W4Re(0001) slab (space group #166), film thickness 13.6 Å by r2SCAN => work function 4.01 eV
BaHgPb (space group C2/m), (001) surface, 18.3 Å film by PBE => work function 2.78 eV
Ta3GeSi5, (001)-oriented slab, ~13 Å thick ({0001} of the parent hexagonal lattice), outermost Si replaced by Sn by PBEsol => work function 4.23 eV
MoCrC2(10-10) slab (space group #164), film thickness 9.7 Å by r2SCAN (remark: doubtful) => work function 4.50 eV
MnP-type PtGe(0 1 0) slab (space group #62), film thickness 5.5 Å by LDA => work function 4.91 eV
η-AuSn4(1 1 0) slab (space group #68), film thickness 5.8 Å by PBEsol => work function 4.27 eV
LiAl3, (100)-oriented slab, roughly 10 Å in thickness, outermost Al sites occupied by Mg by PBE => work function 3.82 eV
CrMnTe2(11-20) slab (space group #160), film thickness 4.4 Å by PBE => work function 4.54 eV
CuAl3(0 1 0) slab (space group #12), film thickness 4.2 Å by PBEsol => work function 4.44 eV
Fe2C (space group Pnnm), (001) surface, 4.2 Å film by PBEsol => work function 4.69 eV
KSnAs(10-10) slab (space group #186), film thickness 14.2 Å by rev-vdW-DF2 (remark: doubtful: the cells may differ in a second way, such as a distortion that only some of them made, so their differences needn't come from the stated change) => work function 3.57 eV
CdAl2SnSb4(0 1 0) slab (space group #8), film thickness 6.7 Å by vdW-DF => work function 4.80 eV